First-principles data

DFT (r2SCAN) run on MgHfTi₂ (P3̄m1, #164) finished: ρ = 6.28 g/cc, decomposition energy (negative if stable) = 82 meV per atom, cohesive energy (E_coh) = 4.29 eV per atom, DOS at the Fermi level = 0.77 per eV per atom
DFT (r2SCAN) run on Ca₁₇CuMo₅ReO₃₆ (P1, #1) finished: ρ = 3.99 g/cc, decomposition energy (negative if stable) = 17 meV per atom
DFT (r2SCAN) run on MoSn₁₆Ge₈Si₇ (P4̄, #81) finished: ρ = 5.09 g/cc, decomposition energy (negative if stable) = 230 meV per atom, cohesive energy (E_coh) = 3.61 eV per atom
DFT (r2SCAN) run on Ni₆BP₂ (I4/mmm, #139) finished: ρ = 7.18 g/cc, decomposition energy (negative if stable) = 60 meV per atom, cohesive energy (E_coh) = 4.94 eV per atom, DOS at the Fermi level = 0.57 per eV per atom
r²SCAN0 run on Ba₂₆ScO₂₆N (I4mm, #107) finished: ρ = 6.01 g/cc
revTPSS run on FeTiN2 (Fd-3m) finished: ρ = 5.77 g/cc, DOS at the Fermi level = 0.30 per eV per atom
r²SCANh run on Lu₁₅ScTi₇GeO₄₀ (P1, #1) finished: ρ = 7.00 g/cc, decomposition energy (negative if stable) = 83 meV per atom
DFT (r2SCAN) run on BaSrZrTi₂O₈ (C2, #5) finished: ρ = 5.32 g/cc, cohesive energy (E_coh) = 6.64 eV per atom
DFT (r2SCAN) run on KMg4P3 (P4/mmm) finished: ρ = 2.00 g/cc, decomposition energy (negative if stable) = 40 meV per atom, cohesive energy (E_coh) = 3.01 eV per atom
DFT (r2SCAN) run on Bi₆Al₅IrW₆O₃₆ (P321, #150) finished: ρ = 8.09 g/cc, cohesive energy (E_coh) = 5.68 eV per atom
DFT (r2SCAN) run on MoTcGe2Si2 (P21/c) finished: ρ = 7.48 g/cc, decomposition energy (negative if stable) = 55 meV per atom, cohesive energy (E_coh) = 5.13 eV per atom, DOS at the Fermi level = 0.24 per eV per atom
r²SCAN+rVV10 run on Y₆ZrO₁₂ (R3̄, #148) finished: ρ = 5.21 g/cc, decomposition energy (negative if stable) = 77 meV per atom, cohesive energy (E_coh) = 7.13 eV per atom